r²SCAN gives AgAlAu2Sr (I-4m2) a field gradient Vzz (Al) of -1.11 ×10²¹ V/m², a field gradient's asymmetry (Al) of 0.00, a quadrupole coupling size (Al) of 3.92 MHz and a highest NQR line (Al) of 1.18 MHz.
r²SCAN predicts that CuGa6Rh (Cmmm) has a field gradient Vzz (Rh) of -1.60 ×10²¹ V/m², a field gradient's asymmetry (Rh) of 0.15, a field gradient Vzz (Cu) of -3.18 ×10²¹ V/m², a field gradient's asymmetry (Cu) of 0.05, a quadrupole coupling size (Cu) of 16.9 MHz and a highest NQR line (Cu) of 8.47 MHz.
r²SCAN+rVV10 gives C7H14ClNO2 (P2_1/m) a field gradient Vzz (N) of 1.53 ×10²¹ V/m², a field gradient's asymmetry (N) of 0.45, a quadrupole coupling size (N) of 0.758 MHz, a highest NQR line (N) of 0.653 MHz, a field gradient Vzz (Cl) of -3.82 ×10²¹ V/m² and a field gradient's asymmetry (Cl) of 0.69.
r²SCAN predicts that CuSc2Si (Amm2) has a field gradient Vzz (Cu) of 2.87 ×10²¹ V/m², a field gradient's asymmetry (Cu) of 0.32, a quadrupole coupling size (Cu) of 15.3 MHz, a highest NQR line (Cu) of 7.76 MHz, a field gradient Vzz (Si) of -0.41 ×10²¹ V/m² and a field gradient's asymmetry (Si) of 0.47.
r²SCAN gives PdRhTa (I4mm) a field gradient Vzz (Pd) of -9.33 ×10²¹ V/m², a field gradient's asymmetry (Pd) of 0.00, a quadrupole coupling size (Pd) of 149 MHz and a highest NQR line (Pd) of 44.7 MHz.
r²SCAN predicts that AsCr2 (P4/nmm) has a field gradient Vzz (As) of 4.70 ×10²¹ V/m², a field gradient's asymmetry (As) of 0.73, a quadrupole coupling size (As) of 35.4 MHz and a highest NQR line (As) of 19.2 MHz.
r²SCAN gives Cd2LaPd (Cmcm) a field gradient Vzz (La) of 5.55 ×10²¹ V/m², a field gradient's asymmetry (La) of 0.21, a quadrupole coupling size (La) of 27.7 MHz, a highest NQR line (La) of 5.90 MHz, a field gradient Vzz (Pd) of 15.9 ×10²¹ V/m² and a field gradient's asymmetry (Pd) of 0.39.
r²SCAN predicts that Pt12AgGa3 (P4/mmm) has a field gradient Vzz (Ag) of 0.76 ×10²¹ V/m² and a field gradient's asymmetry (Ag) of 0.00.
r²SCAN gives AlGaMo (P-1) a field gradient Vzz (Mo) of 3.89 ×10²¹ V/m², a field gradient's asymmetry (Mo) of 0.99, a quadrupole coupling size (Mo) of 2.07 MHz, a highest NQR line (Mo) of 0.549 MHz, a field gradient Vzz (Ga) of 5.98 ×10²¹ V/m² and a field gradient's asymmetry (Ga) of 0.89.
r²SCAN predicts that Co6Ge4La (P-6m2) has a field gradient Vzz (La) of -5.56 ×10²¹ V/m², a field gradient's asymmetry (La) of 0.04, a quadrupole coupling size (La) of 27.7 MHz and a highest NQR line (La) of 5.93 MHz.
r²SCAN gives Ge2MgRu (Cmcm) a field gradient Vzz (Mg) of -2.60 ×10²¹ V/m², a field gradient's asymmetry (Mg) of 0.39, a quadrupole coupling size (Mg) of 12.5 MHz, a highest NQR line (Mg) of 3.64 MHz, a field gradient Vzz (Ru) of 8.65 ×10²¹ V/m² and a field gradient's asymmetry (Ru) of 0.20.
r²SCAN+U predicts that Ba2MnO6Re (Fm-3m) has a field gradient Vzz (Ba) of 0.00 ×10²¹ V/m², a field gradient Vzz (Mn) of 0.00 ×10²¹ V/m², a field gradient Vzz (Re) of 0.00 ×10²¹ V/m², a field gradient Vzz (O) of 3.34 ×10²¹ V/m², a field gradient's asymmetry (O) of 0.00 and a quadrupole coupling size (O) of 2.07 MHz.